Simulation summary

According to HISS, C on Si's site next to Ge on Si's site in α-quartz SiO2 (P3221) (net spin 1 μB at charge +1 and 0 μB at charge 0) (remark: from an extrapolated curve; such values missed their lab check) has a relaxation energy (charge +1, from the geometry of charge 0) of 2.69 eV.
At the r2SCAN+rVV10 level, the removal of one surface atom as LaF3(g) on initially bare hexagonal La2O3(0001), after adsorbing 5.8 HF per nm² (1.20 nm² cell) (remark: not checked against measurements; a rebuilt layer, which a real surface needn't reach; an upper bound) shows a removal energy (at the easiest site found, with any ligands taken from the surface) of 8.54 eV.
According to DFT (r2SCAN), an O atom (bonded to 2 Ga and 1 Zn at 1.81 to 2.09 Å) in a-Ga-Zn-O (cation ratio Ga:Zn = 1:1) (quenched, defect-free, sample ID 4) (remark: such values missed their lab check; a learned potential made the glass; the sign means little, as η is near 1) has a quadrupole coupling C_Q of ¹⁷O of -4.41 MHz and a field-gradient asymmetry η of 0.94.
At the ωB97X-D3(BJ) level, the gas-phase abstraction pathway from Zn(C₂H₅)₂ + Cl to Zn(CH₃CH)(C₂H₅) + HCl shows a Hirshfeld charge on the Zn in the first product of 0.45 e, a Cl-H distance (new bond in the second product) of 1.28 Å, a Cl-H Mayer bond order (new bond in the second product) of 0.99 and a Hirshfeld charge on the Cl in the second product of -0.13 e.
According to r2SCAN+rVV10//rev-vdW-DF2, NiCl₂* + H* → NiCl* + HCl* over the Ni/Si-terminated (111) face of NiSi at an initial H coverage of 2.6 nm⁻² (in-plane cell area 1.16 nm²) (remark: the same calculation in rev-vdW-DF2 missed its lab check on clean surfaces' barriers; the layer rearranges into a higher form than its reference, and a lower one may exist; the barrier may be too low, as DFT didn't follow the whole path) has a reverse activation barrier from the separately adsorbed products of 0.17 eV.
According to PBE0-D3(BJ)//ωB97X-D3(BJ), the gas-phase silylation ScCp2Cl + SiH4 → Sc(SiH3)CpCl + CpH (remark: not checked against measurements) has a reaction enthalpy at 298 K of 206.6 kJ/mol.
At the r2SCAN+rVV10 level, the reaction Si-O + H2 → Si-H + H-O of one molecule with one Si-O bond in non-crystalline ZrSiO₄ (representative Si–O bond of 1.67 Å, attacked Si 4-coordinated by O, leaving O bonded to 1 Si and 2 Zr at 126° and 129° to the bond, reactant complex with the molecule alongside) (remark: a learned potential made the glass) shows a distance from the attacked Si to the leaving O of 1.66 Å, a distance from the attacked Si to the molecule's attacking H of 3.27 Å, a distance from the molecule's attacking H to the transferred H of 0.75 Å and a distance from the leaving O to the transferred H of 4.06 Å.
According to LAK on r2SCAN geometries, an O atom (bonded to 3 Ga; 3.86 Å from the defect) at an O vacancy holding one H (charge +1; as H on metal; the missing O was bonded to 3 Ga; nearest metals Ga at 2.0 Å, Ga at 2.1 Å, Ga at 2.2 Å, In at 3.5 Å and In at 3.7 Å) in a-In-Ga-O (cation ratio In:Ga = 1:5) (remark: such values missed their lab check; a learned potential made the glass) has a quadrupole coupling C_Q of ¹⁷O of 6.44 MHz.